AlNi6Zn5 in P2/m; r2SCAN; V/N: 11.6 Å^3/atom